DFT results

crystal  symmetry  system  theory  remark  result  observed
Sc₃MnS₄  Pm3̄m  -  PBEsol  -  V/N 17 A^3/atom  -
SrAg₂Te₂(001) slab  C2/c  6.8 Å slab  PBEsol  -  ionisation energy 4.7 eV  -
Zn5S4Te  I-4  (100) surface, 13.0 Å film  r2SCAN+D3(BJ)  -  EA 3.8 eV  -
CsCuZrSe₃  Cmcm  neutral Zr antisite on the Cu site, 36 atoms per supercell  HSE06  -  computed maximum gap around the Fermi energy 0.995 eV; computed energy gap between occupied and unoccupied states 0.000 eV  -
Fr₂MgS₂  Ibam  -  HSE06  -  lattice parameter a 7.573 Å; b 14.17 Å; c 6.577 Å; density ρ 5.030 g/cc; mean nearest-neighbour distance 2.933 Å; average distance from S to its 2 nearest neighbors 2.482 Å  -
SrAl₄O₇  C2/c  Sr-site Lu, sublattice concentration 1/4  r2SCAN  -  lattice parameter a 13.02 Å; b 8.999 Å; c 5.514 Å; mean distance between the dopant and its 7 nearest neighbours 2.412 Å; relative change in volume per atom -1.544 %  -
Mo₄Se₇S  R3m  2D form, 2-layer-thick film  HSEsol  doubtful  ionisation energy 5.5 eV  -
Sc₂Pd₂Ge₃  P2₁/m  -  r2SCAN  -  lattice parameter a 4.025 Å; b 6.922 Å; c 9.046 Å  -
Ta₃Mo₃C₄N₂  P2  -  r2SCAN  -  average distance from N to its 6 nearest neighbors 2.217 Å; average distance from C to its 6 nearest neighbors 2.218 Å  -
La2GeBr2  P-3m1  P substituting for Ge, 1 in 7  HSE06+D3(BJ)  -  computed maximum gap around the Fermi energy 0.590 eV; computed energy gap between occupied and unoccupied states 0.000 eV  -
Zr2TiSnS2Se6  P1  -  LDA  doubtful: it includes the strain energy of another functional's geometry  formation energy -1.0 eV/atom  -
SnPtO₄  C2/m  2D form, 3-layer-thick film  rVV10  -  energy of cleavage 0.6 J m⁻²  -
Ta₂CN  P3̄m1  -  vdW-DF3-opt2  -  density of electronic states g(E) within roughly 0.4 eV on either side of the Fermi level 0.452 states/eV per atom  -
AuInSb  F4̄3m  -  r2SCAN  -  formation energy -0.1 eV/atom  -
Sc₃Pd₂In₃  P6̄2m  -  PET-MAD-S 1.6 (machine-learned potential)  -  wavenumber of the lowest-lying optical phonon at the Brillouin zone centre (negative if imaginary) 71.47 cm⁻¹  -
CaAlAsO(112̄0) slab  P6₃mc  5.8 Å slab  r2SCAN+D3(BJ)  -  ionisation energy 4.8 eV  -
RuCuAl₄  I4/mmm  neutral Al antisite on the Ru site, 24-atom supercell, elemental reference states  OFR2  doubtful: it includes the strain energy of another functional's geometry  energy of formation 2.6 eV  -
ZrTi₆Sb₆(101̄1) slab  P6/mmm  12.9 Å slab  r2SCAN  -  density of electronic states g(E) within roughly 0.2 eV on either side of the Fermi level 0.642 states/eV per atom  -
Cs₂GeBr₄ClI  I4mm  -  PET-OMat-S (machine-learned potential)  -  compression modulus 7 GPa  -
Rb₂TaF₂Br₄(110) slab  C2/m  17.8 Å slab  r2SCAN  -  density of electronic states g(E) within roughly 0.2 eV on either side of the Fermi level 0.515 states/eV per atom  -
CsY₂TlSe₄(112̄0) slab  P6̄m2  10.3 Å slab  HSE06  -  computed lowest direct bandgap 2.587 eV  -
L12 Fe₃Pt  Pm3̄m  -  HSE06  -  net magnetization 2.4 μ_B/atom  saturation moment per atom 2.2 μB (Cu3Au (L1_2) type, ordered, extrapolated to 0 K, magnetization)
HgZn₂S₃(010) slab  Cmc2₁  10.2 Å slab  PBEsol  -  EA 4.5 eV  -
MgScTa  Fmm2  -  LDA  doubtful: the average over energy may be far from the value at the Fermi level itself, and can even change the other way  density of electronic states g(E) within roughly 0.4 eV on either side of the Fermi level 0.712 states/eV per atom  -